With r²SCAN, we obtain for Pt7Ga2Sn [No. 139] a cell parameter a of 4.065 Å, a cell parameter along the c axis of 19.81 Å, a mass density of 16.47 g/cm³, an average nearest-neighbor distance ⟨dNN⟩ of 2.583 Å and a minimum distance between any two atoms of 2.510 Å.